First-principles data

Q: What does r²SCAN+rVV10 with HSE06 band edges give for a hexagonal molybdenum ditelluride (0001)/rhombohedral chromium germanium telluride (0001) heterostructure?
A: The valence offset (film less substrate) is 0.03 eV and the conduction offset (film less substrate) is 0.67 eV.

Q: What does r²SCAN+rVV10 with HSE06 band edges give for a hexagonal potassium antimonide (0001)/4H silicon carbide (0001)A heterostructure?
A: The valence offset (film less substrate) is 0.22 eV and the conduction offset (film less substrate) is -2.05 eV.

Task: estimate the r²SCAN+rVV10 with HSE06 band edges result for an orthorhombic LaAsTe(001)/orthorhombic Ba<sub>5</sub>Sb<sub>4</sub>(001) heterostructure (remark: this method missed its lab check).
Answer: valence offset (film less substrate) -0.18 eV

Task: estimate the r²SCAN+rVV10 result for a cubic gallium arsenide (100)/tetragonal zinc tin arsenide (100) heterostructure, fit 3 (remark: not checked against measurements).
Answer: valence offset (film less substrate) -0.16 eV and conduction offset (film less substrate) 0.48 eV

Q: What does r²SCAN+rVV10 with HSE06 band edges give for a rhombohedral germanium telluride (11-20)/trigonal BaMg<sub>2</sub>P<sub>2</sub>(10-11) heterostructure (remark: this method missed its lab check)?
A: The valence offset (film less substrate) is 0.66 eV.

Q: What does r²SCAN+rVV10 with HSE06 band edges give for a tetragonal AlInP<sub>2</sub>(001) [zincblende (100)]/tetragonal zinc tin arsenide (100) heterostructure, fit 4 (remark: not checked against measurements)?
A: The valence offset (film less substrate) is -0.82 eV and the conduction offset (film less substrate) is 0.72 eV.

Q: What does r²SCAN+rVV10 with HSE06 band edges give for an orthorhombic SrCaGe(001)/trigonal silica(10-10) heterostructure?
A: The valence offset (film less substrate) is 5.75 eV and the conduction offset (film less substrate) is -1.27 eV.

Q: What does r²SCAN+rVV10 with HSE06 band edges give for a monoclinic lanthanum tantalate (001)/orthorhombic zinc monoarsenide (010) heterostructure?
A: The valence offset (film less substrate) is -3.00 eV and the conduction offset (film less substrate) is 1.07 eV.

Q: What does r²SCAN+rVV10 with dielectric-dependent hybrid r²SCAN band edges give for a tetragonal zinc tin phosphide (101)/tetragonal copper indium sulfide (101) heterostructure, fit 2 (remark: this method missed its lab check)?
A: The valence offset (film less substrate) is 0.36 eV.

Task: estimate the r²SCAN+rVV10 with HSE06 band edges result for C2/m Ca3V2O8(100) on Pnnm FeSe2(001).
Answer: valence offset (film less substrate) -3.05 eV and conduction offset (film less substrate) 0.41 eV

Q: What does r²SCAN+rVV10 with HSE06 band edges give for RbLaS2(0001) on top of SiO2(101) [I-42d]?
A: The valence offset (film less substrate) is 6.54 eV and the conduction offset (film less substrate) is 2.14 eV.

Q: What does r²SCAN+rVV10 with HSE06 band edges give for R-3m Bi2Te3(0001) on R3m InSe(0001)?
A: The valence offset (film less substrate) is 0.22 eV and the conduction offset (film less substrate) is -0.83 eV.